PET-MAD-S 1.6 (machine-learned potential) predicts that tetragonal TaRu5Al4 (space group P4/mmm) (remark: without LO-TO splitting) has an ω_max(Γ) of 383 cm-1. PET-OMat-S (machine-learned potential) predicts that trigonal TlMgScCl6 (space group P312) (remark: without LO-TO splitting) has an ω_max(Γ) of 320 cm-1. r2SCAN predicts that Hg4SSe2Te (space group R3m) (remark: without LO-TO splitting) has an ω_max(Γ) of 241 cm-1. rVV10 gives monoclinic TlNbOBr4 (space group C2) (pressurized to 3 GPa) (remark: without LO-TO splitting) an ω_max(Γ) of 608 cm-1. PBEsol predicts that monoclinic ordered Sn0.25Ge0.75S0.25Te0.75 (space group Pm) (remark: without LO-TO splitting) has an ω_max(Γ) of 202 cm-1. r2SCAN gives rhombohedral CsBrF2 (space group R-3m) (remark: without LO-TO splitting) an ω_max(Γ) of 449 cm-1. BEEF-vdW predicts that rhombohedral In4Al3As2Sb5 (space group R3m) (remark: without LO-TO splitting) has an ω_max(Γ) of 333 cm-1. PET-MAD-S 1.6 (machine-learned potential) predicts that LiVOsSn (space group F-43m) (remark: without LO-TO splitting) has an ω_max(Γ) of 400 cm-1. PBEsol gives tetragonal RuIn3 (space group P4_2/mnm) (ε_biax = -1% in the (110) plane) (remark: without LO-TO splitting) an ω_max(Γ) of 260 cm-1. HSE06 predicts that tetragonal BaHgAsH (space group P4/nmm) (ε_biax = -1% in the (001) plane) (remark: doubtful: it relaxed to a cell whose proportions differ from the given one's by over 8%; without LO-TO splitting) has an ω_max(Γ) of 774 cm-1. r2SCAN gives orthorhombic ordered Sn0.125Ge0.625Si0.25 (space group Cmm2) (ε_biax = +4.5% in the (001) plane) (remark: without LO-TO splitting) an ω_max(Γ) of 361 cm-1. r2SCAN gives hexagonal MnCo (space group P-6m2) (remark: without LO-TO splitting) an ω_max(Γ) of 318 cm-1.